Simulation summary

[PBEsol ΔSCF on r2SCAN+rVV10 geometries] bixbyite Y2O3 exposing an adsorbate-free (111) plane, surface Y atom (bonded to 5 O, and to O of the adsorbate; 1.0 Å below the adsorbate-free surface's top heavy atom; one of 3 alike) beside reacted HCOOH (split into CHO2 (on Y) and H (on O)), areal coverage of 0.52 per square nanometer (remark: its lab check passed, but had no case like this; its calibration, in a metal, may not carry over; other products may be lower; less sure for a transition metal in a compound): EB(Y 3d5/2) (adsorbate-free surface E_vac = 0, calibrated to one experimental line) = 160.97 eV
[r2SCAN+rVV10] Si(110) surface with each topmost Si atom bonded to one F atom, etch step F2(g) → F (on a further Si) + F (on the site's neighbour Si), with the surface's Si-Si parted (the first reaction of F2 near the Si-Si chain bond of (*Si)(*SiF)2SiF), 1.25 nm² supercell (remark: not checked against measurements): energy change on adsorption of the intact reactant (negative if bound) = -0.16 eV, energy change on forming the product from the separated reactants = -7.06 eV
[r²SCAN] added Ni atom in a-TiSi2O6, q = +1, EF = Eg/2 above the VBM, average of the lowest-energy sites of all cells (remark: not checked against measurements; a learned potential made the glass; the glass settled further in some cells): solution energy relative to bulk Ni = 0.56 eV, solution energy with a gas-phase Ni atom as reference = -4.03 eV
[r2SCAN on HSE06 geometries] 3C-carborundum, C_Si-N_C pair, 3C polytype, charge 0, spin 1/2, about C3v symmetry, nucleus: C with 4 Si at 1.88 to 1.89 Å, 5.12 Å from the atom with the most spin (remark: in a test radical the isotropic part was over 25% off the all-electron value): ¹³C Fermi contact term a = 10.6 MHz, ¹³C anisotropic hyperfine parameter b (A∥ = a + 2b) = 0.11 MHz
[HSE] tetragonal rutile tin(IV) oxide, point defect N_O, total spin moment of 1 μB in the +4 charge state and 2 μB in the +3 charge state, with a metastable structure in the +4 charge state (remark: it has rearranged away from the named sites; the same atoms are lower as another defect; one charge is never the lowest (negative U); an unsure charge correction): ΔQ (+4/+3) = 6.48 amu^½ Å, maximum displacement of any atom between the q = +4 and q = +3 geometries = 0.65 angstrom
[transition-state theory with Eckart tunneling on ωB97M-V//ωB97X-D3(BJ)] gas-phase reaction GeH3I + HI → GeH2I2 + H2 (remark: this method missed its lab check on rates): log10 per-collision reaction probability (HPL, 100 °C) = -25.0, log10 per-collision reaction probability (HPL, 200 °C) = -20.5, log10 per-collision reaction probability (HPL, 300 °C) = -17.4, log10 per-collision reaction probability (HPL, 400 °C) = -15.3
[HSE] ordered Mg0.75Cd0.25Te (space group P-43m), point defect Ir_Cd, chemically ordered alloy (remark: spin-orbit coupling matters here, and is left out; less sure for a partly filled d or f shell; the host's gap may be too narrow): trap level Et − Ev (+/0) = 0.65 eV, trap depth Ec − Et (+/0) = 2.10 eV, trap level Et − Ev (0/-) = 2.05 eV, trap depth Ec − Et (0/-) = 0.70 eV
[rev-vdW-DF2] HI adsorbed on Mo(110) precovered with 1.7 PhEt per nm², 1.75 nm² cell, PhEt: ethylbenzene (remark: the search may have missed a lower arrangement of the layer): minimum bond length from adsorbed-species iodine to surface molybdenum = 2.81 angstrom, I–H bond length in the adsorbate = 1.84 angstrom
[DFT-LDA] perovskite SrHfO3 with 1 Hf replaced by In and 1 O by F in a supercell of 8 formula units, minimum-energy configuration among those sampled, fully optimized, P1 symmetry, a ≤ b ≤ c in pseudocubic notation, monodomain, clamped-cell response at 0 K (remark: not checked against measurements): effective dielectric constant along the c axis over a ±1 MV/cm field range = 27.0, induced polarization ΔPc (E ∥ c, 1 MV/cm) = 2.30 μC/cm2, volumetric capacitive energy density at 1 MV cm⁻¹ along c = 1.15 J/cm³
[RPBE//r2SCAN+rVV10] β-Si3N4(10-10) surface with 4.5 NH2 groups and 4.5 NH groups per nm², etch step (*N)3SiF + HF(g) → (*N)2SiF2 + *NH (HF breaking the Si-N back bond, with a neighbouring group of the surface as the proton's relay), 1.32 nm² supercell (remark: r2SCAN+rVV10 missed its lab check on barriers): forward barrier from the adsorbed state = 2.00 eV, barrier height relative to the separated reactants = 1.39 eV, activation energy of the reverse reaction = 1.41 eV
[r²SCAN] indium monoarsenide (InAs) (space group F-43m), cleavage fracture on (111) planes, complementary In- and As-terminated surfaces, initial interplanar distance 2.65 Å at the cleavage plane (remark: may depend on the slab's thickness): max. atomic magnetic moment (rigid cleavage, fully separated) = 0.32 μB
[r2SCAN with HSE06 band edges] zirconium(IV) silicate (ZrSiO4) (space group I41/amd), point defect Ir_Si, growth conditions chosen to minimise the dopant's formation energy, chemical potentials of -0.66 eV (Ir) and -7.11 eV (Si) referenced to the elements (remark: not converged with the cell's size; not checked against measurements): E_f(q = +3, EF = E_VBM) = -0.62 eV, E_f(q = +2, EF = E_VBM) = -0.03 eV, E_f(q = +1, EF = E_VBM) = 1.35 eV, E_f(q = 0, EF = E_VBM) = 3.68 eV, E_f(q = -1, EF = E_VBM) = 7.55 eV, E_f(q = -2, EF = E_VBM) = 12.10 eV
[RPBE on r2SCAN geometries] titanium disilicide (TiSi2) (space group Fddd), vacancy-mediated Ir diffusion, from substitutional Ir on the Si sublattice plus an Si vacancy, the most stable pair having Ir on an Ti site, lattice parameters a < b < c (remark: not checked against measurements; activation energies built on it missed their lab check): 3D migration barrier = 1.26 eV, E_saddle,max (solute hops) − E_min (solute–vacancy pair) = 1.26 eV
[PBEsol ΔSCF on r2SCAN+rVV10 geometries] OH-terminated anatase TiO2(001) (4.7 terminal OH nm⁻²), surface O atom (bonded to Ti; accepting an H bond from N, accepting 2 H bonds from O; 0.2 Å below the adsorbate-free surface's top heavy atom) beside reacted SiMe3(NEt2) (turned into C7H20NSi (with H from the slab, with no bond to the surface)), areal coverage of 0.78 per square nanometer (remark: its lab check passed, but had no case like this; the real surface's full reconstruction is left out; other products may be lower): EB(O 1s) (adsorbate-free surface E_vac = 0, calibrated to one experimental line) = 535.42 eV, O 1s CLS relative to the substrate component = -0.27 eV
[DFT-LDA] layered hexagonal (held flat) Al0.67Sc0.33N with Zn on 4.17% of the cation sites and O on 4.17% of the anion sites, stress-free, one quasi-random Al30Sc16Zn2N46O2 cell (remark: not checked against measurements): unit-cell dimension a = 3.406 angstrom, lattice constant c = 4.257 angstrom
[r2SCAN molecular dynamics] aluminium arsenide (AlAs) (space group F-43m), Al recoil, PKA bonded to 4 As, 144-atom supercell, T = 0 K, recoil about 3° off [111] and 3° from the direction to a bonded neighbor, impact parameter 0.1 Å with the As atom 2.5 Å ahead (remark: not checked against measurements; from the kinematics of one head-on collision with a free atom): lowest Xe ion impact energy that can deliver the threshold recoil for any residual damage = 41.9 eV, electron beam energy threshold for any lasting displacement damage = 237 keV
[HSE] bixbyite diindium trioxide (space group Ia-3), Ga_In-Ga_In pair, charge +1, spin 1/2, on the In site with 6 O at a mean 2.18 Å and the In site with 6 O at a mean 2.19 Å, about C1 symmetry, nucleus: O with 1 Ga at 2.08 Å and 2 In at 2.19 to 2.31 Å, with the most spin: integrated p spin density inside the atomic PAW sphere = 0.677 electrons
[ωB97X-D3(BJ)] oxygen atom transfer TS, Ru(CO)3 + N2O → RuO(CO)3 + N2, in the gas phase, singlet-state reaction (remark: spin-contaminated): N-O distance (breaking bond) = 1.58 angstrom, breaking-bond N-O MBO = 0.52, interatomic distance R(Ru-O) of the incipient bond = 2.06 angstrom, Mayer bond index for the forming Ru-O bond = 0.65
[rev-vdW-DF2//r2SCAN+rVV10] SiO2(101) surface (α-cristobalite) bearing 4.9 OH/nm² as single silanols, reaction O-GaEt2* → O-Ga(CH2CH2)* + C2H6 (hydrogen transfer between ligands; following O-H* + GaEt3 → O-GaEt2* + C2H6; the grafted Ga is bonded to one O and one OH of the surface), surface cell area 1.63 nm² (remark: not checked against measurements): energy of reaction to the separated products = 2.32 eV
[harmonic transition-state theory on rev-vdW-DF2] the reaction AlH3(N(CH3)3)* → AlH3* + N(CH3)3* on Al-terminated Al3Ti(110) precovered with 17.9 Ti per nm², 1.4 nm² cell (remark: this method missed its lab check on clean surfaces' barriers; the surface itself rearranges; the program warned about an electronic state; may be too fast, as any rise to the separated fragments isn't counted; further bonds break past the saddle): log10 of the reactive uptake coefficient per gas-surface collision at T = 300 °C = 0.0
[r2SCAN+rVV10] free-standing (011) slab of polar orthorhombic (Pca21) HfO2 with 8 cation layers, bulk P ∥ c, clean slab (remark: not checked against measurements; it may have no barrier to the lower form; only metastable): average Bader charge per cation in cation layer 7 from the P+ surface = 2.64 e, average Bader charge per cation in cation layer 8 from the P+ surface = 2.60 e
[TASK on r2SCAN geometries] anatase TiO2 (I41/amd) doped with Hf on 6.25% of the Ti sites (1.8×10²¹ cm⁻³), neutral dopants in a periodic supercell, undoped r2SCAN lattice parameters, without SOC (remark: the same calculation in HSE06 missed its lab check): computed Δ(EC − EV) on doping for the host-like band edges = 0.059 eV
[r2SCAN+rVV10] polar o-Hf0.5Zr0.5O2 with 6.25% of the cations replaced by Sn, on a (001) polar-phase template at +2% epitaxial strain, in its own energetically favored orientation, one Hf15Zr15Sn2O64 quasirandom configuration: unit-cell volume per cation site = 34.32 Å³, in-plane film stress, averaged over the two in-plane directions (tensile > 0) = 5.4 GPa
[r²SCAN] TiN(001)/monoclinic HfO2(010)/TiN(001) capacitor with excess oxygen (7.5 atoms/nm²), added O atom (bonded to 4 Ti at 2.01 to 2.31 Å; 0.3 Å into the electrode from the electrode's outer plane) at O on N's site (0.3 Å into the electrode from the electrode's outer plane) in a stack (remark: one small model of the interface): net atomic charge of O from Bader analysis of the ground state = -1.31 e